{"formula": "tetragonal (P42/nmc) ZrO2 with Ce on 6.25% of the cation sites", "case": "clamped to the polar phase's (001) plane at 0% biaxial strain, in its own lowest orientation, one quasi-random Zr30Ce2O64 cell", "xc": "PBEsol", "remark": "not checked against measurements", "computed band gap (counting any defect levels) [eV]": 2.45}
{"formula": "antipolar orthorhombic Pbca HfO2 with 1.56% uncompensated O vacancies on the O sites", "case": "clamping: polar-phase (001) plane at +2% biaxial strain, orientation: lowest in energy for this phase, cell: Hf32O63", "xc": "r2SCAN+rVV10", "mean Bader charge of Hf [e]": 2.69, "mean Bader charge of O [e]": -1.37}
{"formula": "Co(0001) carrying one adatom", "case": "reaction CoCl2(NH3)* → CoCl2(NH3)(g) at the added Co atom (originally bonded to 3 Co), 1.31 nm^2 surface supercell", "xc": "r2SCAN+rVV10", "remark": "not checked against measurements; a state may be metastable", "desorption energy of the etch product [eV]": 3.38}
{"formula": "CuAl2 (θ phase) (211) twin boundary with Mg on Cu sites", "case": "solute on the Cu site 0.7 Å away from the interface plane, boundary area of 0.74 nm² per solute atom", "xc": "r2SCAN", "remark": "not checked against measurements; a lower, rearranged form isn't counted", "segregation energy from a substitutional site in bulk CuAl2 (negative if bound) [eV]": -0.71}
{"formula": "alpha-Al2O3", "sg": "R-3c", "case": "H migration by the interstitial mechanism, path: the lowest for long-range travel, charge -1", "xc": "PBEsol", "remark": "not checked against measurements", "migration barrier [eV]": 1.36, "migration volume (positive if pressure raises the barrier) [Å³]": 2.4, "slope of the migration barrier with tensile biaxial strain in the (001) plane [meV/%]": 10, "slope of the migration barrier with tensile strain under uniaxial stress along [100] (minimum over orientations) [meV/%]": -101, "slope of the migration barrier with tensile strain under uniaxial stress along [100] (maximum over orientations) [meV/%]": 56}
{"formula": "amorphous InGaZnO4 of low density (5.53 g/cm³)", "case": "H atom (neighbours Zn at 1.76 Å (which has 3 O), In at 1.82 Å (4 O); nearest O at 2.58 and 2.67 Å) at an O vacancy holding one H (charge +1; as H on metal; the missing O was bonded to 3 In and 1 Zn; nearest metals In at 1.8 Å, In at 2.5 Å, In at 2.8 Å, In at 2.9 Å and Zn at 3.0 Å)", "xc": "r2SCAN", "remark": "such values missed their lab check, which had only other elements; a learned potential made the glass", "quadrupole coupling C_Q of ²H [MHz]": 0.065, "field-gradient asymmetry η": 0.26}
{"formula": "[Cu(SO4)2(H2O)4]²⁻ dissolved in water", "case": "octahedral, doublet, ligand bound by 2 sulfuryl O; ligand, in any protonation state: sulfate", "xc": "ωB97M-V/SMD//B3LYP-D4 with no outer waters", "intrinsic atomic orbital charge on Cu [e]": 1.42, "mean intrinsic atomic orbital charge per SO4 ligand [e]": -1.68, "mean intrinsic atomic orbital charge per water ligand [e]": -0.01, "intrinsic atomic orbital charge on the most positive H [e]": 0.425, "spin population on Cu": 0.78}
{"formula": "antipolar orthorhombic (Pbca) ZrO2 with Mg on 3.12% of the cation sites and compensating vacancies on 1.56% of the O sites", "case": "clamped to the polar phase's (111) plane at +2% biaxial strain, in its own lowest orientation, one quasi-random Zr31MgO63 cell", "xc": "LDA", "remark": "not checked against measurements", "energy relative to the polar Pca21 film [meV per formula unit]": 1.4}